DFT results

1. the gas-phase dissociation WCl5(NCO)⁻ → WCl5⁻ + NCO: ωB97M-V//ωB97X-D3(BJ) (remark: not checked against measurements; far from the other functionals) reaction energy for dissociation at 0 K 3.15 eV
2. ferroelectric orthorhombic zirconium oxide, Zr-site Be: DFT-HSE06 (remark: the host's gap may be too narrow) (0/2-) level relative to the valence band maximum 1.60 eV, (0/2-) level's depth below the conduction band minimum 3.92 eV
3. diamond cubic elemental silicon (space group No. 227), substitutional Ni impurity, spin state with total moment 1 μB for defect charge +1 and 0 μB for defect charge 0: DD-r2SCAN (remark: the spin is unsure) (+/0) level relative to the valence band maximum 0.17 eV, (+/0) level's depth below the conduction band minimum 0.98 eV [lab value: Si (Fd-3m): defect level above the valence band 0.16 eV (single crystal, for Ni, donor (0/+), activation enthalpy, p-type, DLTS Arrhenius plot), defect level above the valence band 0.16 eV (for Ni, donor, (+/0), substitutional, activation enthalpy, DLTS)]
4. CH2CHCH2 adsorbed on Ni/Si-terminated NiSi(111): rev-vdW-DF2 minimum adsorbate–surface C–Si distance 1.92 Å, length of the C–H bond in the adsorbed state 1.10 Å, longest carbon-carbon bond length in the adsorbate 1.54 Å
5. AlN (wurtzite), Sr content 8.33% and Sn content 8.33% of cation sites, stress-free, Al40Sr4Sn4N48 SQS supercell, one configuration: DFT-r2SCAN piezoelectrically stiffened longitudinal sound velocity along the c axis 9.21 km s⁻¹
6. dinickel silicide (space group No. 62), chemical (antisite) disorder, long-range atomic order 0.91, ordered limit 1, random limit 0: DFT-PBEsol typical nearest-neighbor distance d(Si–Si) 3.02 Å, typical distance d(Si–Ni) to the closest Ni atom 2.28 Å, typical nearest-neighbor distance d(Ni–Ni) 2.49 Å
7. amorphous SiO2 surface bearing 4.1 OH groups per nm², reaction O-[C3H9Si]* + Hf(OiPr)4 → O-Hf(OiPr)3* + [C3H9Si]OiPr (Hf(OiPr)4 = tetraisopropoxohafnium) at a full inhibitor layer of (dimethylamino)trimethylsilane (bound by SiMe3(NMe2) + H* → SiC3H9* + C2H7N; 2.8 per nm²), 1.45 nm² supercell, gas pressure 10 Pa: transition-state theory on optB88-vdW//r2SCAN+rVV10 (remark: not checked against measurements; an unconfirmed saddle; one patch of a glass that a learned potential made; the slab has a lower form; with estimated vibrations) log10 of the surface reaction rate constant relative to the adsorbed state, k in s⁻¹, T = 250 °C -10.2
8. ISF in CdTe0.833Se0.167 (zinc blende, random alloy, (111) fault plane), no solute enrichment or depletion: HSE06 on r2SCAN geometries (remark: the same calculation in r2SCAN missed its lab check) fault energy γ 7.5 mJ/m²
9. Mo(110)-(2×1) with 0.5 ML of O in threefold hollow sites, C atom (bonded to 3 H and Al; one of 2 alike) of intact adsorbed AlMe3, areal coverage of 0.89 per square nanometer: PBEsol ΔSCF on r2SCAN+rVV10 geometries (remark: its lab check passed, but had no case like this; at best metastable, as a reacted form is lower) C 1s core-level binding energy (CLBE, Fermi-level reference, aligned to one measured peak) 283.11 eV
10. GaN (wurtzite), Zn content 16.7% and Hf content 16.7% of cation sites, (0001) monodomain film, in-plane biaxial strain +2%, a single quasi-random Ga32Zn8Hf8N48 configuration: r2SCAN+rVV10 clamped-ion e33 -0.80 C/m², e33 (internal-strain contribution) 3.04 C/m², clamped-ion C33 382 GPa
11. silicon dangling bond with two Si neighbors and one O neighbor, near the interface between Si(001) and SiO2, 1.2 Å into the Si from interface 1, total charge +1, reaction: Si-H → H in one of that atom's back bonds: DFT-r2SCAN (remark: one path at one site in one model; the same calculation in HSE06 missed its lab check) energy of the transition state relative to the neutral passivated site alone and a hole at the valence edge of Si 2.12 eV, energy of the final state relative to the neutral passivated site alone and a hole at the valence edge of Si 2.08 eV
12. hydroxyl-covered monoclinic HfO2(001) with 7.6 bridged OH groups per nm², band of the rock of CH3 bonded to Si (the highest in wavenumber of 3 such; 3 modes per cell) at the reacting site after the step O-H* + SiMe3(NMe2) → O-SiMe3* + HNMe2, A_cell = 1.1 nm²: r2SCAN+rVV10 (remark: the product may have lower forms) band composition (share of the assigned motion) 71 %
13. a-InGaZnO (In:Ga:Zn = 3:1:2), O atom (bonded to 1 In and 2 Ga; 2.23 Å from the defect) at an O vacancy holding two H (charge +2; as one H on metal and a hydroxyl; the missing O was bonded to 4 In; nearest metals In at 2.0 Å, In at 2.2 Å, In at 2.3 Å, In at 2.5 Å and Ga at 3.5 Å): DFT-r2SCAN (remark: not checked against measurements; a learned potential made the glass; includes a lasting rearrangement of the glass; without the cell's charged background, about 0.2 eV higher per unit of positive charge; with the core hole its sign may differ) initial-state contribution to the O 1s binding energy shift from the average over O atoms in the defect-free film 0.79 eV, initial-state oxygen 1s core-electron binding energy minus that of the same atom without the defect 0.21 eV
14. bare (0001) face of ruthenium, reaction Ta(NMe2)5 → C10H29N5Ta* + H* (by C-H scission; Ta(NMe2)5 = pentakis(dimethylamido)tantalum) at a full inhibitor layer of (dimethylamino)trimethylsilane (bound by SiMe3(NMe2) → SiC5H14N* + ½ H2; 1.9 per nm²), less one molecule per cell,, slab cell with a surface area of 1.57 nm²: r2SCAN+rVV10 Bader partial charge on the reacting Ru atom in the transition-state structure -0.02 e, Bader partial charge on the reacting C atom in the transition-state structure 0.51 e, Bader partial charge on the reacting H atom in the transition-state structure -0.20 e
15. fluorinated α-Al2O3(0001), with 15.3 F per nm², reaction Al* + 3 F* + 2 SiCl4(g) → Al vacancy + AlFCl2(g) + 2 SiFCl3(g) at a top Al atom (originally bonded to 3 O and 3 F), 1.37 nm² cell: r2SCAN+rVV10 (remark: this method missed its lab check on which materials etch) overall ΔE per removed atom 4.21 eV
16. A15 Nb3Ga, relaxed using the r2SCAN functional: LAK (remark: the lattice has imaginary phonons at 295 K in one or more functionals) G/A (ballistic) across (001) 0.934 ×10¹⁵ S/m², G/A (ballistic) across (110) 0.992 ×10¹⁵ S/m², G/A (ballistic) across (111) 1.02 ×10¹⁵ S/m²
17. the aqueous cleavage of the Y-O bond of Y(OH)F(H2O)-OY(OH)2(H2O) (a cluster model of Y2O3) by HF with H3O⁺, 3 further explicit waters, etchant at 1 mol/L, its parts already together, a path on which the metal first binds the new group: LC-ωPBE-D3(BJ)/SMD//B3LYP-D4 (remark: this method missed its lab check; the change with temperature is unreliable; rough, as its top isn't a saddle; the metal has fewer neighbors than in many solids, so may react far more easily than its film; the metal may hold too few waters; ωB97M-V's barriers on metals are below measured ones; forms with a further bridge, which can be much lower, were left out) base-10 logarithm of the per-bond Eyring rate in s⁻¹ at 80 °C and a pre-associated etchant concentration of 1 mol L⁻¹ 5.5
18. low-k organosilicate glass (SiCOH) with a 2:3 CH3:Si ratio (Si27C18O45H54 supercell), one CO2 molecule, single-cell bottleneck, center-to-nearest-atom distance 2.02 Å in the pristine glass, closest approach 2.14 Å between O and H: r2SCAN+rVV10 (remark: not checked against measurements; the glass is a bond-switching model) energy barrier for permeation from the gas phase to the highest saddle point on the most favourable path through the glass 0.28 eV, diffusion activation energy E_D (maximum along the most favourable pathway through the glass, measured from the most stable site) 0.61 eV, permeation-barrier zero-point correction ΔE_ZPE 0.03 eV
19. isolated He⁰–Pd⁰ atom pair, in the lowest electronic state located: scalar-relativistic r2SCAN HOMO energy at 0.3 Å -5.62 eV, HOMO energy at 0.35 Å -5.65 eV, HOMO energy at 0.4 Å -5.69 eV, HOMO energy at 0.45 Å -5.75 eV, HOMO energy at 0.5 Å -5.80 eV, HOMO energy at 0.6 Å -5.87 eV
20. ditungsten nitride (space group No. 141), random distribution of nitrogen vacancies, 36% of N sites, equivalent to 12.0 per 100 total lattice sites: DFT-PBEsol rms displacement u_rms of atoms from their lattice sites 0.11 Å, largest principal strain against the perfect crystal at equal volume (in any cell, uncertain by up to 2 points) 1.3 %
21. 4H-SiC (space group P63mc), Hg on Si's site, on the hexagonal site of Si, net spin 3 μB at charge +1 and 2 μB at charge 0: DFT-HSE06 (remark: such values missed their lab check) luminescence band width at 0 K for capture of an electron by the defect with charge +1 0.31 eV
22. gaseous ZrCl3(NHtBu)⁺, doublet, cation of: (tert-butylamido)trichlorozirconium: ωB97X-D3(BJ) E_ZPE 3.845 eV
23. bare TiN(100), surface Ti atom (bonded to 5 N, and to O of the adsorbate; 0.5 Å above the adsorbate-free surface's top heavy atom) beside adsorbed atomic O, coverage 0.86 per nm²: PBEsol ΔSCF on r2SCAN+rVV10 geometries (remark: its lab check passed, but had no case like this; its calibration, in a metal, may not carry over; a bond of the surface opens) Ti 2p3/2 core-level binding energy (CLBE, Fermi-level reference, aligned to one measured peak) 454.98 eV
24. a-InGaZnO (In:Ga:Zn = 1:3:6), Ga atom (neighbours O at 1.86, 1.87 and 1.93 Å; nearest metal Zn at 3.03 Å; 1.75 Å from the defect) with the most spin in its sphere at an O vacancy (charge +1; the missing O was bonded to 2 Ga and 1 Zn; nearest metals Ga at 1.7 Å, Zn at 2.6 Å, Zn at 3.1 Å, Ga at 3.2 Å and Zn at 3.5 Å): LAK on r2SCAN geometries (remark: not checked against measurements; a learned potential made the glass; the isotropic part lacks core polarization; this form is never the stable one in HSE06) isotropic hyperfine parameter for ⁶⁹Ga 3420 MHz, smallest-magnitude principal value of the ⁶⁹Ga hyperfine tensor 3340 MHz, ⁶⁹Ga hyperfine tensor eigenvalue of second-largest magnitude 3341 MHz, ⁶⁹Ga hyperfine coupling A_zz (largest-magnitude principal value) 3580 MHz
25. moly disilicide (space group No. 139), C11b-type, [111] tensile loading, transverse and shear stresses relaxed: DFT-r2SCAN (remark: not checked against measurements; approximate; only a few wavevectors were tested) ideal strength (true stress, limited by phonon instability) 37.0 GPa, nominal tensile strain at the onset of instability 12.1 %
26. gaseous TaCl2(OH)⁻, doublet, anion of: dichloro(hydroxo)tantalum: ωB97X-D3(BJ) central atom–ligand distance d(Ta–Cl) 2.370 Å, tantalum–oxygen distance 1.907 Å, Cl–Ta–Cl angle 109 °, Cl–Ta–O valence angle 125 °
27. Fe substituting for Mo adjacent to V_S in free-standing monolayer 2H-MoS2: DFT-HSE06 (remark: such sites, shapes and spins missed their lab check) net Bader charge of Fe in the -1 charge state 0.85 e, total spin magnetisation (q = -2) 4 μ_B, minimum Fe–S distance for defect charge -2 2.30 Å, net Bader charge of Fe in the -2 charge state 1.08 e
28. fluorinated monoclinic ZrO2(-111), with 18.0 F per nm², top Zr atom (originally bonded to already come out onto the surface, 6.4 Å from its site, and has 6 F) carrying 2 I (the surface has 2 F fewer), in a rebuilt form of the surface, 1.33 nm² cell: r2SCAN+rVV10 (remark: a state may be metastable; the surface has many rebuilt forms, and lower ones may exist; the surface is metastable, as it has a lower form) atomic charge of Zr from Bader analysis 2.49 e, summed ligand Bader charge -1.03 e, displacement of the Zr atom toward the vacuum 0.01 Å, d_min(Zr–surface) 2.19 Å, no. of Zr-surface bonds left 3
29. amorphous In-Zn oxide (In:Zn = 1:3), O atom (bonded to 5 Zn; 2.83 Å from the defect) at an O vacancy holding one H (charge -1; as H on metal; the missing O was bonded to 1 In and 3 Zn; nearest metals Zn at 1.9 Å, Zn at 2.0 Å, Zn at 2.1 Å, In at 2.1 Å and Zn at 3.0 Å): DFT-r2SCAN (remark: not checked against measurements; a learned potential made the glass; it may ionize in a larger cell; metals trap two of the electrons, and in HSE06 such forms are almost never as stable as charge +1; without the cell's charged background, about 0.2 eV higher per unit of positive charge; with the core hole its sign may differ) initial-state contribution to the O 1s binding energy shift from the average over O atoms in the defect-free film 0.06 eV, initial-state oxygen 1s core-electron binding energy minus that of the same atom without the defect -0.05 eV
30. Si-Br bond cleavage in SiH(SiH3)2-Br (cluster model of halogen-etched Si) by aqueous OH⁻, microsolvated by 3 additional H2O, c(etchant) = 1 mol/L, direct path without an adduct: r2SCAN-D4/SMD//B3LYP-D4 (remark: this method missed its lab check; the change with temperature is unreliable; rough, as its top isn't a saddle) log10 of the reaction rate per bond in 1/s from the Eyring equation at 80 °C with 1 M etchant 6.2
31. rutile phase of TiO2, (001)-oriented film under +3% biaxial strain, space group I-4: HSE06 on r2SCAN+rVV10 geometries (remark: not checked against measurements) calculated band gap 3.54 eV
32. aqueous half-reaction [Ni(OH)3(H2O)3] + e⁻ ⇌ [Ni(OH)3(H2O)3]⁻: r2SCAN-D4/SMD//B3LYP-D4 with no outer waters and a literature proton hydration energy (remark: the same calculation in ωB97M-V/SMD missed its lab check; the method's mean absolute error on like measurements is 0.26 V) E⁰ vs. standard hydrogen electrode 0.14 V